Simulation summary

[GGA-PBEsol] AgIn₂Te₃I(010) [Cm, No. 8], 4.4 Å thick: conduction band minimum below the vacuum level = 3.8 eV
[GGA-PBEsol] Cs₂NaCrF₆(110) [Fm3̄m, No. 225], 12.2 Å thick: conduction band minimum below the vacuum level = 2.6 eV
[LDA] SbAsO3 [P21/c], sheet, 2 layers: conduction band minimum below the vacuum level = 2.5 eV
[HISS+SOC] hexagonal K₃Bi(0001) [P6₃/mmc, No. 194], 21.7 Å thick: conduction band minimum below the vacuum level = 2.0 eV